Compound; System; Method; Remark; Ga 1s binding energy shift without final-state effects, relative to the Ga average in the defect-free film [eV]; ΔEB(Ga 1s, initial state) with respect to the same site in the defect-free cell [eV]
amorphous InGaZnO4 (a-InGaZnO4); "Ga atom (bonded to 4 O; 3.61 Å from the defect) at an O vacancy (charge 0; the missing O was bonded to 1 In, 1 Ga and 1 Zn; nearest metals In at 1.6 Å, Ga at 1.7 Å, Zn at 2.2 Å, Zn at 3.0 Å and Ga at 3.6 Å)"; DFT-r2SCAN; "not checked against measurements; a learned potential made the glass; with the core hole its sign may differ"; -0.41; 0.06